* amorphous Si3N4 with 4.3×10¹⁴ cm⁻² NH2 and 4.3×10¹⁴ cm⁻² NH, reaction Ru(PhEt)(Et-chd) → Ru(PhEt)* + Et-chd (Ru(PhEt)(Et-chd) = (1-ethyl-1,4-cyclohexadiene)(ethylbenzene)ruthenium), 10 Pa gas pressure, 1.16 nm² cell: transition-state theory on optB88-vdW//r²SCAN+rVV10 (remark: r2SCAN+rVV10 missed its lab check on sticking probabilities; a lower path may exist; an approximate top, which may be no true saddle; crowded by its periodic images; its edge-sharing tetrahedra may be unusually reactive; one patch of a glass that a learned potential made; the slab has a lower form) log10 of the site-normalised net rate (s⁻¹) at 150 °C, parallel reactions not considered -14.1, log10 of the site-normalised net rate (s⁻¹) at 250 °C, parallel reactions not considered -10.4, log10 of the site-normalised net rate (s⁻¹) at 350 °C, parallel reactions not considered -8.0, log10 of the site-normalised net rate (s⁻¹) at 450 °C, parallel reactions not considered -6.5
* adsorbate-free Co(0001), Cl atom (bonded to Hf, and to 2 Co of the surface; one of 2 alike) of intact adsorbed HfCl4, areal coverage of 1.19 per square nanometer: r²SCAN ΔSCF on r²SCAN+rVV10 geometries (remark: not checked against measurements) ΔEB(Cl 2p3/2) relative to Hf-bonded Cl in HfCl4 gas with the surface's pre-adsorption work function added -2.18 eV, Cl 2p3/2 initial-state shift vs. Hf-bound Cl in HfCl4(g), adsorbate-free surface work function added 0.55 eV, final-state contribution to the Cl 2p3/2 core-level shift relative to Cl bonded to Hf in gas-phase HfCl4, with the work function of the adsorbate-free surface added -2.73 eV